Simulation summary

decomposition of SiH3Cl* to SiH2Cl* + H* on Ni/Si-terminated NiSi(111) preloaded with 1.9 (Cp)/nm², in-plane cell area 1.54 nm²
functional: harmonic transition-state theory on r2SCAN+rVV10//rev-vdW-DF2
remark: the same calculation in rev-vdW-DF2 missed its lab check on clean surfaces' barriers; an adsorbed state may be short-lived; the surface itself rearranges
lg(k_fwd/s⁻¹) at 200 °C: 11.1
lg(k_fwd/s⁻¹) at 300 °C: 11.3
lg(k_fwd/s⁻¹) at 400 °C: 11.5

the reaction SiF3CH3* → CH3* + SiF3* on Co/Si-terminated CoSi2(110)
functional: harmonic transition-state theory on RPBE//rev-vdW-DF2
remark: DFT didn't follow the whole path; the reactant is unbound in this method, so this means little
lg(k_fwd/s⁻¹) at 200 °C: -3.8
lg(k_fwd/s⁻¹) at 300 °C: -1.2
lg(k_fwd/s⁻¹) at 400 °C: 0.7